Simulation summary

Compound	Space group	Case	Theory	Result
GeSn₂N₄	R3m	-	SevenNet-0 (machine-learned potential)	volume 12.6 Å3/atom
zinc-blende GaN	F-43m	+3% biaxial strain in the (001) plane	DFT (PBEsol)	strain energy 15.34 meV per atom; average in-plane stress (tensile positive) 6.962 GPa